Within r2SCAN with HSE06 band edges, strontium on the barium site (Sr(Ba)) in SrBa2O3 (space group Immm, orthorhombic) is found to have a number of singly occupied orbitals in the +1 charge state of 1 and a number of singly occupied orbitals in the 0 charge state of 0.00.